PBE0-D3(BJ)/SMD//B3LYP-D4 run on Si–H oxidation reaction between SiF3-H and CH3C(O)OOH in water, explicit solvation by 3 extra waters, 1 molar etchant, oxidation in more than one elementary step (remark: this method missed its lab check) finished: Gibbs free energy of the reactant complex relative to the separated reactants at 25 °C = 32.0 kJ/mol, Gibbs energy of activation for TS1 measured from the separated reactants (Si-O formation and H transfer, 25 °C) = 30.3 kJ/mol, ΔG of the adduct intermediate with respect to the separate reactants at 25 °C = 17.7 kJ/mol, relative Gibbs energy of TS2 at 25 °C (forming H-O, breaking Si-H and O-O, transferring H, separated reactants = 0) = 51.5 kJ/mol, product-complex free energy at 25 °C, referenced to the free reactants = -432.7 kJ/mol
ωB97M-V/C-PCM//B3LYP-D4 run on the aqueous cleavage of the Ge-Si bond of GeH(SiH3)2-SiH3 (a cluster model of SiGe) by OH⁻, 3 further explicit waters, etchant at 1 mol/L, direct path with no adduct (remark: this method missed its lab check) finished: Gibbs free energy of the reactant complex relative to the separated reactants at 25 °C = 39.1 kJ/mol, Gibbs free energy change from the separated reactants to the bond-cleaved intermediate bearing a new group on the central atom at 25 °C = 108.8 kJ/mol, free energy of the hydrogen-transfer transition state TS2 with respect to the isolated reactants at 25 °C = 122.9 kJ/mol, product-complex free energy at 25 °C, referenced to the free reactants = 39.3 kJ/mol
PBE0-D3(BJ)/SMD//B3LYP-D4 run on aqueous Si-O scission with HF as the etching species (Si(OH)3-OSiH3 cluster for SiO2), 1 further explicit water, etchant at 1 mol/L, associative path (remark: this method missed its lab check) finished: Gibbs free energy of the reactant complex relative to the separated reactants at 25 °C = 15.7 kJ/mol, free energy of activation from the separated reactants to the first transition state at 25 °C (Si–F bond formation with 2 hydrogen transfers) = 76.4 kJ/mol, free-energy difference at 25 °C (first intermediate, an adduct, minus separated reactants) = 27.6 kJ/mol, Gibbs free energy change from the isolated reactants to the second transition state (involving 2 H transfers) at 25 °C = 67.0 kJ/mol, ΔG(separated reactants → adduct Int2) at 25 °C = 43.6 kJ/mol, product-complex free energy at 25 °C, referenced to the free reactants = 6.7 kJ/mol
r²SCAN-D4/SMD//B3LYP-D4 run on aqueous cleavage of the Si-O bond of Si(CH3)3-OSi(OH)3 (a cluster model of a silylated oxide or low-k film) by water (helped by NH4⁺), microsolvated by 3 additional H2O, c(etchant) = 1 mol/L, direct path without an adduct (remark: this method missed its lab check) finished: Gibbs free energy of the reactant complex relative to the separated reactants at 25 °C = 15.0 kJ/mol, transition-state free energy relative to infinitely separated reactants at 25 °C (new Si–O bond forms as old Si–O bond breaks, with 2 H transfers) = 124.2 kJ/mol, product-complex free energy at 25 °C, referenced to the free reactants = 27.6 kJ/mol
ωB97M-V/SMD//B3LYP-D4 run on HF-induced Si–Cl bond rupture in SiCl2(OH)-Cl in aqueous media, 3 additional explicit water molecules, 1 M etchant, associative mechanism (remark: this method missed its lab check) finished: Gibbs free energy of the reactant complex relative to the separated reactants at 25 °C = 16.5 kJ/mol, free energy of activation from the separated reactants to the first transition state at 25 °C (Si–F bond formation with 2 hydrogen transfers) = 45.2 kJ/mol, ΔG of the adduct intermediate with respect to the separate reactants at 25 °C = -0.7 kJ/mol, free energy of the second transition state (Si–Cl bond breaking) relative to the isolated reactants at 25 °C = 4.9 kJ/mol, product-complex free energy at 25 °C, referenced to the free reactants = -27.0 kJ/mol
ωB97M-V/SMD//B3LYP-D4 run on Ge–Si bond oxidation in GeH2(SiH3)-SiH3 (SiGe model cluster) by aqueous HO2⁻, explicit solvation by 6 extra waters, 1 molar etchant, oxidation in more than one elementary step (remark: this method missed its lab check) finished: Gibbs free energy of the reactant complex relative to the separated reactants at 25 °C = 17.8 kJ/mol, first transition-state free energy referenced to the reactants at infinite separation (silicon–oxygen bond formation, 25 °C) = 34.1 kJ/mol, ΔG of the pre-cleavage intermediate measured from the separated reactants at 25 °C = 16.6 kJ/mol, Gibbs energy of the second transition state relative to the separated reactants (Ge-O forms, Ge-Si breaks, O-O breaks and H transfer, 25 °C) = 52.3 kJ/mol, product-complex free energy at 25 °C, referenced to the free reactants = -414.8 kJ/mol
ωB97M-V/SMD//B3LYP-D4 run on wet-etch reaction in which aqueous OH⁻ breaks the Si-Si bond of silicon modeled as a Si(SiH3)2(OH)-SiH3 cluster, 3 additional explicit water molecules, 1 M etchant, associative mechanism (remark: this method missed its lab check) finished: Gibbs free energy of the reactant complex relative to the separated reactants at 25 °C = -15.3 kJ/mol, Gibbs energy of activation for TS1 measured from the separated reactants (Si-O formation and H transfer, 25 °C) = 33.7 kJ/mol, free-energy difference at 25 °C (first intermediate, an adduct, minus separated reactants) = 9.5 kJ/mol, ΔG_TS2 (Si-Si breaking, T = 25 °C, relative to the free reactants) = 24.7 kJ/mol, G_rel of intermediate 2 after bond scission and attachment of a new group to the center (25 °C, reference: separated reactants) = 2.1 kJ/mol, ΔG‡ for H transfer via TS3 measured from the separated reactants at 25 °C = 3.6 kJ/mol
ωB97M-V/SMD//B3LYP-D4 run on Si–C bond cleavage in the low-k organosilicate cluster model Si(OH)3–CH3 by two HF molecules in aqueous solution, associative route in 1 M pre-associated etchant with 3 extra explicit solvent waters (remark: this method missed its lab check) finished: Gibbs free energy of the reactant complex relative to the separated reactants at 25 °C = 23.2 kJ/mol, first transition-state free energy referenced to the reactants at infinite separation (silicon–fluorine bond formation, 25 °C) = 68.1 kJ/mol, ΔG of the adduct intermediate with respect to the separate reactants at 25 °C = 61.3 kJ/mol, Gibbs free energy of TS2 (Si–C bond cleavage with 2 H transfers) relative to the separated reactants at 25 °C = 167.6 kJ/mol, product-complex free energy at 25 °C, referenced to the free reactants = -88.7 kJ/mol
PBE0-D3(BJ)/SMD//B3LYP-D4 run on splitting of the B(OH)2-OSi(OH)3 cluster (borosilicate glass model) at its B-O linkage by F⁻ in aqueous medium, 3 additional explicit water molecules, 1 M etchant, associative mechanism (remark: this method missed its lab check) finished: Gibbs free energy of the reactant complex relative to the separated reactants at 25 °C = 1.6 kJ/mol, first transition-state free energy referenced to the reactants at infinite separation (boron–fluorine bond formation, 25 °C) = 30.5 kJ/mol, ΔG of the adduct intermediate with respect to the separate reactants at 25 °C = -0.2 kJ/mol, free energy of the second transition state (B–O bond breaking) relative to the isolated reactants at 25 °C = 64.9 kJ/mol, product-complex free energy at 25 °C, referenced to the free reactants = 6.6 kJ/mol
r²SCAN-D4/SMD//B3LYP-D4 run on the aqueous cleavage of the Si-O bond of SiF2-O in the ring SiF2O(SiH2O)4 (a cluster model of SiO2) by HF, 3 further explicit waters, etchant at 1 mol/L, associative path (remark: this method missed its lab check) finished: Gibbs free energy of the reactant complex relative to the separated reactants at 25 °C = 19.4 kJ/mol, Gibbs energy of activation for TS1 measured from the separated reactants (Si-F formation and H transfer, 25 °C) = 32.2 kJ/mol, ΔG of the adduct intermediate with respect to the separate reactants at 25 °C = 12.3 kJ/mol, Gibbs energy of the Si–O cleavage/H-transfer transition state TS2 at 25 °C relative to the reactants at infinite separation = 42.2 kJ/mol, product-complex free energy at 25 °C, referenced to the free reactants = 20.1 kJ/mol
LC-ωPBE-D3(BJ)/SMD//B3LYP-D4 run on aqueous cleavage of the Si-O bond of Si(CH2SiH3)(OH)2-OSiH3 (a cluster model of a low-k film or a silane's monolayer) by OH⁻, 3 additional explicit water molecules, 1 M etchant, associative mechanism (remark: this method missed its lab check) finished: Gibbs free energy of the reactant complex relative to the separated reactants at 25 °C = -14.5 kJ/mol, first transition-state free energy referenced to the reactants at infinite separation (silicon–oxygen bond formation, 25 °C) = 54.9 kJ/mol, ΔG of the adduct intermediate with respect to the separate reactants at 25 °C = 31.1 kJ/mol, free energy of the second transition state (Si–O bond breaking) relative to the isolated reactants at 25 °C = 45.0 kJ/mol, product-complex free energy at 25 °C, referenced to the free reactants = -1.9 kJ/mol
LC-ωPBE-D3(BJ)/SMD//B3LYP-D4 run on Si–N bond cleavage by F⁻ in the silicon nitride cluster model Si(NH2)3-NHSi(NH2)3 in aqueous solution, 3 additional explicit water molecules, 1 M etchant, associative mechanism (remark: this method missed its lab check) finished: Gibbs free energy of the reactant complex relative to the separated reactants at 25 °C = 30.9 kJ/mol, first transition-state free energy referenced to the reactants at infinite separation (silicon–fluorine bond formation, 25 °C) = 75.1 kJ/mol, free-energy difference at 25 °C (first intermediate, an adduct, minus separated reactants) = 56.0 kJ/mol, free energy of the hydrogen-transfer transition state TS2 with respect to the isolated reactants at 25 °C = 76.8 kJ/mol, ΔG(separated reactants → adduct Int2) at 25 °C = 67.6 kJ/mol, Gibbs free energy change from the isolated reactants to transition state 3 (silicon–nitrogen bond scission) at 25 °C = 81.7 kJ/mol